Simulation summary

hexagonal cesium lithium telluride (CsLiTe) (P-6m2) was studied in LDA, where its average volume per atom equals 34.4 Å³/atom.
Within PBEsol, hexagonal scandium indium gallium oxide (ScIn2GaO6) (P-6m2) is found to have a bulk modulus K of 175 GPa.
Within HSE06+D3(BJ), orthorhombic chromium iridium sulfide (CrIrS) (Cmcm) (remark: without LO-TO splitting) is found to have a maximum zone-center phonon frequency (no LO-TO splitting) of 396 cm^-1.
Al2AsSb (P3m1) was studied in PBEsol, where its enthalpy of formation equals -0.23 eV/atom.
Within PET-MAD-S 1.6 (machine-learned potential), Cs2AcLaSe4 (P2/m) is found to have a ΘD (elastic) of 192.4 K.
rhombohedral Al-Zn compound AlZn3 (R-3m) was studied in HISS, where its average volume per atom equals 15.5 Å³/atom.
MoBr6 (R-3) was studied in r2SCAN+rVV10, where its average volume per atom equals 28.5 Å³/atom.
Within PBEsol, cubic Mo-Ru-Al compound Mo6RuAl (Pm-3) (remark: doubtful) is found to have a bulk resistivity at room temperature of 161.2 μΩ-cm.
YSc3In2N6 (P3m1) was studied in PBEsol, where its average electron effective mass equals 0.33 m_e.
Within r2SCAN, rhombohedral lead scandium hafnium oxide (PbSc2HfO6) (R3) is found to have a mass density of 7.290 g/cm^3, an average nearest-neighbor distance ⟨dNN⟩ of 2.099 angstrom, an a-axis lattice constant of 5.549 angstrom, a c of 14.65 angstrom and an average Hf-site bond length (6 nearest neighbors) of 2.107 angstrom.
Zr4SbC2As (P-6m2) was studied in PET-OMAD-S (machine-learned potential), where its enthalpy of formation equals -1.02 eV/atom.
cubic calcium gold arsenide (Ca2AuAs) (Fm-3m) was studied in r2SCAN, where its lowest optical-branch frequency at the BZ center (negative for an imaginary mode) equals 65.87 cm^-1, its orientation-averaged phonon thermal conductivity at 300 K equals 1.443 W/mK and its direction-averaged lattice contribution to the thermal conductivity at 300 K with every element isotopically pure equals 1.446 W/mK.